Computed values

Hf2Zr3C2N3 [#160], B_C (next to 3 Hf and 3 Zr), site fraction 1/8
functional: r2SCAN
cell parameter a: 3.270 Å
unit-cell edge length c: 40.05 Å
doped-site bond distance d_avg, averaged over the 6 nearest neighbours: 2.330 Å
change in cell volume per atom: 0.587 %

MgScZr2 [#25], (1 1 0) surface plane, t_film = 7.7 Å
functional: r2SCAN
work function φ: 3.88 eV